Simulation summary

compound, symmetry, case, theory, remark, result
AlSb₃O₆, "Cmc2₁, #36", -, r²SCANh, -, magnetic moment per atom 0.0 μB/atom
KTbSe₄, "P4/nbm, #125", -, DFT (r2SCAN), 4f moments left out, magnetic moment per atom 0.0 μB/atom
tetragonal AIS, -, -, DFT (r2SCAN), -, LTC in the direction of easiest heat flow at 300 K from the phonon Boltzmann equation at the r2SCAN level 0.99 W m⁻¹ K⁻¹
CuCd(AsO₄)(OH), "Pnma, #62", -, r²SCAN+U, -, magnetic moment per atom 0.0 μB/atom
rosiaite-type calcium metaantimonate, -, -, r²SCANh, without LO-TO splitting, ω_max(Γ) 681 cm⁻¹
Na6Tl3In, P21/m, -, DFT (r2SCAN), -, shear elastic modulus 8 GPa; Young's modulus 21 GPa
Rb₂SeCl₆, "Fm3̄m, #225", -, DFT (r2SCAN), -, B_0 15 GPa
calcite-type titanium borate, -, -, DFT (r2SCAN), -, D_calc 3.77 g/cm^3; formation energy with respect to competing phases 26 meV per atom; E_coh 6.74 eV/atom
Ra2Sn, Pnma, (011) surface, DFT (r2SCAN), -, E_surf 0.4 J/m²
Y₁₂Co₆Bi, "Im3̄, #204", -, DFT (r2SCAN), -, mean atomic volume 24 A^3/atom
Co₂Si₃, "P3̄m1, #164", -, DFT (r2SCAN), -, imaginary part of the interband dielectric function averaged over 800–2500 nm 18.2; average C_abs/V of a small sphere in water (λ = 700–1350 nm) 5.0 μm² per μm³; average C_abs/V of a small sphere in water (λ = 400–700 nm) 11.2 μm² per μm³
ZnRh2O4, Fd-3m, -, the Bethe-Salpeter equation (on r²SCAN's bands), -, E_b^BSE (lowest singlet exciton) 0.379 eV; energy spacing from the lowest singlet exciton (S_1) to the first nondark one 111 meV
Mg₂AsN₃, "Cmc2₁, #36", start: r²SCAN, GW (G0W0 from r²SCAN), -, calculated band gap 4.7 eV
Ba₂CdTe₃, "Pnma, #62", -, r²SCAN+rVV10, -, LTC in the direction of easiest heat flow at 300 K from the phonon Boltzmann equation at the r2SCAN level 1.37 W m⁻¹ K⁻¹
Ti₅InSb₂, "I4/mcm, #140", -, DFT (r2SCAN), -, formation energy from the elements -0.5 eV/atom
Cu₁₆Zn₆Si₇, "Fm3̄m, #225", -, DFT (r2SCAN), -, formation energy from the elements 0.0 eV/atom